Calculated properties

At the r²SCAN level, CuPdAu10 (space group No. 12) (remark: doubtful: it includes the strain energy of another functional's geometry) shows a mixing energy relative to PdAu5 and CuAu5 in the Cmmm structure of 6.667 meV per atom.